Computed values

At the r²SCAN+rVV10 shifted to the HSE06 gap level, cubic I₆KRb₂Sc (Fm-3m, cubic) shows a n∞ of 1.85, an optical permittivity ε_opt of 3.44, a refractive index at a wavelength of 589 nm of 1.93, an Abbe no. of 15, a threshold energy for direct absorption of 1 per micrometer of 3.71 eV and a calculated optical absorption onset relative to Eg of 0.19 eV.
According to r2SCAN, Ba5La (Cm) has a DOS(EF) of 0.82 per eV per atom.
According to r2SCAN, pyrostilpnite (silver thioantimonite) has an n-type DOS effective mass of 0.84 m_0, an effective DOS Nc (T = 300 K) of 1.9e+19 cm^-3, an energy separation between the two lowest conduction bands of 0.13 eV, an effective hole mass of 1.4 m_0, a density-of-states mass md* for holes of 2.8 m_0 and a 300 K effective density of valence-band states NV of 1.2e+20 cm^-3.
According to r2SCAN, hexagonal HfPd₂Zn₃ (P6/mmm, hexagonal) (remark: metallic, and in good metals electrons carry most of the heat) has a B/G of 2.60, a longitudinal wave speed cL of 4.66 km s⁻¹, a transverse speed of sound of 2.35 km s⁻¹, a mean sound speed of 2.63 km s⁻¹, a Debye temperature (ΘD) of 313 K and a κ_min of 0.83 W m-1 K-1.
According to r2SCAN, rhombohedral Ni₆Sb (R-3m, rhombohedral) has a mean Bader charge on nickel atoms of -0.06 e and a mean Bader charge on antimony atoms of 0.36 e.
At the r2SCAN level, monoclinic F₅GdRa (C2/c, monoclinic) shows an unsigned on-site spin magnetic moment (Gd, w/ SOC) of 6.84 μ_B and a net spin moment with SOC of 6.97 μB per formula unit.
At the r²SCAN+rVV10 level, monoclinic BiCl₆Yb (C2, monoclinic) shows a hole band mass in a direction inclined at 10° to [100] of 3.5 m_0, a hole effective mass mh* at 10° from the (001) normal of 4.3 m_0 and a b-axis hole effective mass of 6.2 m_0.
At the r²SCAN shifted to the HSE06 gap level, cubic O₁₂Pa₃Rb₄U (Im-3m, cubic) shows a n∞ of 1.93, an optical permittivity ε_opt of 3.71, a refractive index at a wavelength of 589 nm of 1.96, an Abbe no. of 41, a threshold energy for direct absorption of 1 per micrometer of 6.00 eV and a calculated optical absorption onset relative to Eg of 1.98 eV.
According to r²SCAN+rVV10, LiTlCdTe2 (C2/m) has a Cd-site Vzz of 3.74 ×10²¹ V/m² and an electric field gradient asymmetry η at the cadmium nucleus of 0.57.
At the r2SCAN level, NbPd2Au (Pmmn) shows a bulk modulus B of 207 GPa.
According to r2SCAN, Ba2PtO3 (Immm) has a number of electrons in occupied 5p states per Ba atom of 5.9, a Ba 5p-band center vs. VBM (occupied states) of -12.22 eV, a number of electrons in occupied 5d states per Pt atom of 8.3, a Pt 5d-band center vs. VBM (occupied states) of -3.07 eV, a number of electrons in occupied 2p states per O atom of 5.1 and an O 2p-band center vs. VBM (occupied states) of -3.26 eV.
According to r²SCAN+rVV10, tetragonal Ag₂AuSe₄Si (I-42m, tetragonal) has an imaginary part of the interband dielectric function at 0.5 eV of 10, an imaginary part of the interband dielectric function at 0.75 eV of 11, an imaginary part of the interband dielectric function at 1 eV of 10, an imaginary part of the interband dielectric function at 1.25 eV of 4.1, an imaginary part of the interband dielectric function at 1.5 eV of 1.5 and an imaginary part of the interband dielectric function at 2 eV of 2.7.
According to r²SCAN+rVV10, monoclinic BaGe₂InS₆ (C2/c, monoclinic) has a ρλ along the worst axis of 580 ×10⁻¹⁶ Ω m².
At the r2SCAN level, monoclinic Ge₄Pd₂Y₃ (C2/m, monoclinic) shows a color coordinate L* of 74, an a* (CIELAB colour) of 1, a CIE b* of 0.00 and a C* value in CIELAB color space of 1.
According to r2SCAN, cubic Ba₂BiO₆Pt (Fm-3m, cubic) has a C11 of 215 GPa, a C12 of 21.4 GPa and a C44 of 52.3 GPa.
At the r²SCAN+U level, tetragonal Mg₃₀O₃₂SrTi (P4/mmm, tetragonal) shows a distance to the convex hull of 62 meV atom⁻¹ and a ρ of 3.71 g/cc.
At the r2SCAN level, α-molybdenum digermanide shows a C44 of 126 GPa, a C55 of 132 GPa and a C66 of 135 GPa.
At the r²SCAN+rVV10 level, monoclinic DyRb₃Sc₂Se₆ (C2/m, monoclinic) shows a mean Bader charge on rubidium atoms of 0.78 e, a mean Bader charge on dysprosium atoms of 1.89 e, a mean Bader charge on scandium atoms of 1.83 e and a mean Bader charge on selenium atoms of -1.32 e.
According to r2SCAN, tetragonal La₂Pt₂Zn (P4/mbm, tetragonal) has a color coordinate L* of 74, an a* (CIELAB colour) of 7, a CIE b* of 1 and a C* value in CIELAB color space of 7.
According to r²SCAN+U, K3Np2O5F2 (Cmcm) has a mean Bader charge on potassium atoms of 0.87 e, a mean Bader charge on neptunium atoms of 2.63 e, a mean Bader charge on oxygen atoms of -1.24 e and a mean Bader charge on fluorine atoms of -0.83 e.
At the r2SCAN level, tetragonal RhYZr₂ (P4mm, tetragonal) shows a DOS(EF) of 0.90 per eV per atom.
At the r²SCAN shifted to the HSE06 gap level, orthorhombic Ga₂N₄Sr₃ (Pnna, orthorhombic) shows a threshold energy for direct absorption of 1 per micrometer of 2.87 eV, a calculated optical absorption onset relative to Eg of 0.11 eV, a threshold energy for direct absorption of 10 per micrometer of 4.04 eV, a direct absorption coefficient at 589 nm of 0.00 per μm and an ideal solar cell efficiency η (thickness L = 0.5 μm, direct absorption) of 5.9 %.
According to r²SCAN+U, triclinic As₂CoO₁₀Te₂ (P-1, triclinic) has a C24 of -4.4 GPa, a C25 of 8.9 GPa, a C26 of 34.8 GPa, a C34 of -25.3 GPa, a C35 of -12.8 GPa and a C36 of -1.4 GPa.
At the r2SCAN level, orthorhombic AuGa₃La₂ (Pmm2, orthorhombic) shows a 5d-projected local density of states at the Fermi level per eV per lanthanum atom of 0.97, a 4f-projected local density of states at the Fermi level per eV per lanthanum atom of 0.085, a 5d-projected local density of states at the Fermi level per eV per gold atom of 0.11, a 4s-projected local density of states at the Fermi level per eV per gallium atom of 0.016 and a 4p-projected local density of states at the Fermi level per eV per gallium atom of 0.47.